DFT results

HSE06 hybrid DFT predicts that CsInO2 (I-42d) has a computed band gap of 3.41 eV.
r2SCAN meta-GGA gives calcium monotelluride (P63/mmc) a ΔHf of -1.91 eV atom⁻¹. Experiment gives CaTe (Fm-3m) a formation enthalpy of -63 kcal/mol, or -1.37 eV/atom.